Simulation summary

Q: What does SevenNet-l3i5 (machine-learned potential) give for Sr2Zn2OSe2F2 (No. 139)?
A: The C44 is 22.71 GPa, the ν_H is 0.327, the speed of sound (longitudinal, polycrystalline) is 4.329 km s⁻¹, the isotropic aggregate V_S is 2.196 km s⁻¹ and the Debye temperature from elastic constants is 278.9 K.

Q: What does MACE-MPA-0 (machine-learned potential) give for ordered Sn0.5Ge0.4Si0.1 (No. 160)?
A: The C44 is 15.13 GPa, the ν_H is 0.350, the empirically predicted hardness H_V is 2.573 GPa, the speed of sound (longitudinal, polycrystalline) is 3.756 km s⁻¹, the isotropic aggregate V_S is 1.802 km s⁻¹ and the Debye temperature from elastic constants is 196.7 K.

Q: What does PBEsol give for TaV2Ru (F-43m)?
A: The C44 is 73.99 GPa, the free-carrier plasma energy averaged over all directions is 5.518 eV, the direction-averaged resistivity scaling figure of merit (ρ_0λ) is 9.249 10⁻¹⁶ Ω m², the ν_H is 0.330, the speed of sound (longitudinal, polycrystalline) is 5.699 km s⁻¹ and the isotropic aggregate V_S is 2.872 km s⁻¹.

Q: What does MACE-MPA-0 (machine-learned potential) give for Al3BN2P2 (No. 115)?
A: The C44 is 94.62 GPa, the ν_H is 0.265, the empirically predicted hardness H_V is 10.60 GPa, the speed of sound (longitudinal, polycrystalline) is 8.724 km s⁻¹, the isotropic aggregate V_S is 4.937 km s⁻¹ and the Debye temperature from elastic constants is 693.4 K.

Task: estimate the PET-OMAD-S (machine-learned potential) result for YSc2Al3N6 (No. 156).
Answer: C44 140.4 GPa, ν_H 0.218, speed of sound (longitudinal, polycrystalline) 9.418 km s⁻¹, isotropic aggregate V_S 5.657 km s⁻¹ and Debye temperature from elastic constants 858.5 K

Task: estimate the MACE-MPA-0 (machine-learned potential) result for Ti2RhCuAl2 (P-6m2).
Answer: C44 36.65 GPa, ν_H 0.335, speed of sound (longitudinal, polycrystalline) 5.938 km s⁻¹, isotropic aggregate V_S 2.957 km s⁻¹ and Debye temperature from elastic constants 402.7 K

Q: What does PET-OMAD-S (machine-learned potential) give for Zr2InC (No. 160)?
A: The C44 is 61.64 GPa, the ν_H is 0.236, the speed of sound (longitudinal, polycrystalline) is 5.331 km s⁻¹, the isotropic aggregate V_S is 3.132 km s⁻¹ and the Debye temperature from elastic constants is 395.2 K.

Q: What does PET-OMAD-S (machine-learned potential) give for TaZnAl2 (No. 123)?
A: The C44 is 71.84 GPa, the ν_H is 0.284, the speed of sound (longitudinal, polycrystalline) is 4.964 km s⁻¹, the isotropic aggregate V_S is 2.727 km s⁻¹ and the Debye temperature from elastic constants is 365.8 K.

Q: What does PET-MAD-S 1.6 (machine-learned potential) give for CaPtN (P42/mmc)?
A: The C44 is 28.05 GPa, the ν_H is 0.319, the speed of sound (longitudinal, polycrystalline) is 4.562 km s⁻¹, the isotropic aggregate V_S is 2.351 km s⁻¹ and the Debye temperature from elastic constants is 305.4 K.

Task: estimate the PET-OMAD-S (machine-learned potential) result for BaAg2S2 (P-3m1).
Answer: C44 10.96 GPa, ν_H 0.359, speed of sound (longitudinal, polycrystalline) 3.725 km s⁻¹, isotropic aggregate V_S 1.745 km s⁻¹ and Debye temperature from elastic constants 205.9 K

Task: estimate the PET-OMAD-S (machine-learned potential) result for ordered Ga0.875Al0.125Sb (No. 160).
Answer: C44 23.06 GPa, ν_H 0.270, empirically predicted hardness H_V 3.952 GPa, speed of sound (longitudinal, polycrystalline) 3.920 km s⁻¹, isotropic aggregate V_S 2.200 km s⁻¹ and Debye temperature from elastic constants 238.4 K

Q: What does PET-MAD-S 1.6 (machine-learned potential) give for RbLiZrF6 (P312)?
A: The C44 is 14.64 GPa, the ν_H is 0.300, the speed of sound (longitudinal, polycrystalline) is 3.772 km s⁻¹, the isotropic aggregate V_S is 2.015 km s⁻¹ and the Debye temperature from elastic constants is 260.1 K.

Q: What does PET-OMat-S (machine-learned potential) give for LuNiF6 (No. 148)?
A: The C44 is 45.38 GPa, the ν_H is -0.041, the speed of sound (longitudinal, polycrystalline) is 3.406 km s⁻¹, the isotropic aggregate V_S is 2.456 km s⁻¹ and the Debye temperature from elastic constants is 320.2 K.

Task: estimate the PBEsol result for Cs2MgPbCl6 (No. 225).
Answer: C44 9.46 GPa, ν_H 0.303, speed of sound (longitudinal, polycrystalline) 3.497 km s⁻¹, isotropic aggregate V_S 1.859 km s⁻¹ and Debye temperature from elastic constants 199.2 K

Q: What does PET-OMat-S (machine-learned potential) give for LaAgAlSi2 (I4mm)?
A: The C44 is 38.12 GPa, the ν_H is 0.353, the speed of sound (longitudinal, polycrystalline) is 4.638 km s⁻¹, the isotropic aggregate V_S is 2.210 km s⁻¹ and the Debye temperature from elastic constants is 271.3 K.

Task: estimate the PBEsol result for HfFe4Pd (No. 216).
Answer: C44 116.3 GPa, maximum atom-resolved spin moment 1.996 μB, ν_H 0.280, speed of sound (longitudinal, polycrystalline) 5.497 km s⁻¹, isotropic aggregate V_S 3.038 km s⁻¹ and Debye temperature from elastic constants 430.1 K

Q: What does Stillinger-Weber (force field) give for ordered ZnSe0.2Te0.8 (No. 119)?
A: The C44 is 27.58 GPa, the ν_H is 0.324, the speed of sound (longitudinal, polycrystalline) is 4.034 km s⁻¹, the isotropic aggregate V_S is 2.059 km s⁻¹ and the Debye temperature from elastic constants is 228.3 K.

Q: What does SevenNet-l3i5 (machine-learned potential) give for NaLiSeO4 (No. 82)?
A: The C44 is 13.29 GPa, the ν_H is 0.339, the speed of sound (longitudinal, polycrystalline) is 4.195 km s⁻¹, the isotropic aggregate V_S is 2.069 km s⁻¹ and the Debye temperature from elastic constants is 276.1 K.

Task: estimate the PET-OMAD-S (machine-learned potential) result for Cu2ZrBi2 (No. 164).
Answer: C44 8.32 GPa, ν_H 0.309, speed of sound (longitudinal, polycrystalline) 2.654 km s⁻¹, isotropic aggregate V_S 1.395 km s⁻¹ and Debye temperature from elastic constants 164.3 K

Task: estimate the PET-OMat-S (machine-learned potential) result for BaAuMg2Si (I4mm).
Answer: C44 27.72 GPa, ν_H 0.280, speed of sound (longitudinal, polycrystalline) 3.784 km s⁻¹, isotropic aggregate V_S 2.090 km s⁻¹ and Debye temperature from elastic constants 237.4 K

Task: estimate the MACE-MPA-0 (machine-learned potential) result for Ba2Pd (No. 139).
Answer: C44 4.73 GPa, ν_H 0.289, speed of sound (longitudinal, polycrystalline) 2.298 km s⁻¹, isotropic aggregate V_S 1.252 km s⁻¹ and Debye temperature from elastic constants 120.1 K

Q: What does PET-OMat-S (machine-learned potential) give for Ti2GeN (P63/mmc)?
A: The C44 is 117.5 GPa, the ν_H is 0.285, the speed of sound (longitudinal, polycrystalline) is 6.729 km s⁻¹, the isotropic aggregate V_S is 3.687 km s⁻¹ and the Debye temperature from elastic constants is 521.3 K.

Task: estimate the PET-OMAD-S (machine-learned potential) result for SrAuPdSi2 (No. 119).
Answer: C44 58.69 GPa, ν_H 0.292, speed of sound (longitudinal, polycrystalline) 4.511 km s⁻¹, isotropic aggregate V_S 2.445 km s⁻¹ and Debye temperature from elastic constants 306.6 K

When As (R-3m) is measured, the C44 is 22.5 GPa (trigonal, single crystal, 298 K) and the Debye temperature is 285 K (rhombohedral, mean value).
Task: estimate the PBEsol result for rhombohedral arsenic.
Answer: C44 50.89 GPa, ν_H 0.221, speed of sound (longitudinal, polycrystalline) 4.264 km s⁻¹, isotropic aggregate V_S 2.553 km s⁻¹ and Debye temperature from elastic constants 305.3 K